DFT results

- gas-phase dissociative ionization e⁻ + In(acac)3 → In(acac)2 + acac⁺ (rearranged) + 2 e⁻, acac: acetylacetonato: PBE0-D3(BJ)//ωB97X-D3(BJ) (remark: not checked against measurements) thermochemical threshold at 0 K 12.10 eV
- near-interface Ge dangling bond with three Ge back-bonds at SiO$_{2}$/Ge(001), 0.7 Å into the Ge from interface 1, total charge +1, reaction: Ge-H + H in a bond of the channel → bare Ge + H2: HISS (remark: one path at one site in one model; not checked against measurements) forward activation energy 0.99 eV, back-reaction barrier, E$_{b}$,rev 0.84 eV, ΔE = E$_{final}$ − E$_{initial}$ 0.15 eV
- molybdenite (MoS$_{2}$) (P6$_{3}$/mmc), Br-on-S substitution ($\mathrm{Br_{S}}$): HSE06 hybrid DFT (remark: a charge may not be stable; this method missed its lab check) (-/0) level relative to the valence band maximum 1.41 eV, (-/0) level's depth below the conduction band minimum 0.04 eV
- F ligand loss on Al/Rh-terminated RhAl(110) (Al(N(CH$_{3}$)$_{2}$)F$_{2}$* → Al(N(CH$_{3}$)$_{2}$)F* + F*): rev-vdW-DF2 TS Al···F distance (bond cleavage) 3.53 angstrom, rigid-slab imaginary frequency at the first-order saddle point, given as a positive number 39 cm^-1, transition-state net Bader charge of the adsorbate -0.50 e, ΔE$_{ZPE}$‡ for the forward reaction -0.02 eV
- CH$_{3}$CH(CH$_{3}$)O/Ru(0001) adsorption system: optB88-vdW//rev-vdW-DF2 (remark: the same calculation in rev-vdW-DF2 missed its lab check) ΔE$_{f}$ (vs. CH$_{4}$(g), H$_{2}$O(g), H$_{2}$(g)) 0.96 eV
- TiC (Fm$\bar{3}$m), Zn-on-Ti substitution ($\mathrm{Zn_{Ti}}$), element-rich limits at μ$_{i}$ = μ$_{i}$(pure element) or where a vacancy formation energy reaches zero, other compounds neglected: optB86b-vdW on r2SCAN geometries (remark: not checked against measurements) Zn impurity formation energy in the Ti-rich limit, referenced to bulk Zn 5.26 eV, Zn impurity formation energy in the C-rich limit, referenced to bulk Zn 4.40 eV
- bare (110) face of RuAl, surface Ru atom (bonded to H, 6 Al and 4 Ru; level with the adsorbate-free surface's top heavy atom) beside intact adsorbed Ru(EtCp)2, adsorbed at an areal density of 1.00/nm²: r2SCAN ΔSCF on r2SCAN+rVV10 geometries (remark: its lab check passed, but had no case like this; partly dissociated, with a bond stretched by over 18%; its calibration, in a metal, may not carry over; at best metastable, as a reacted form is lower) Ru 3d5/2 binding energy (referenced to the Fermi level, calibrated to one measured line) 278.61 eV
- K$_{3}$Hg$_{11}$ (Immm), r2SCAN-relaxed structure, a < b < c: r2SCAN + Boltzmann transport with a constant relaxation time (remark: this method missed its lab check on Hall coefficients for a constant mean free path; the mean Hall coefficient's sign depends on the scattering that is assumed) low-field Hall coefficient R$_{0}$ for H ∥ a at T = 295 K -8.78 ×10⁻¹⁰ m³/C, low-field ordinary Hall constant at 295 K for a field applied along the b direction (positive if hole-like) 0.996 ×10⁻¹⁰ m³/C, ordinary part of the weak-field Hall coefficient at 295 K for H//c (R$_{H}$ < 0 if electron-like) -0.619 ×10⁻¹⁰ m³/C, low-field ordinary Hall constant at 295 K, averaged over field directions (positive if hole-like) -2.80 ×10⁻¹⁰ m³/C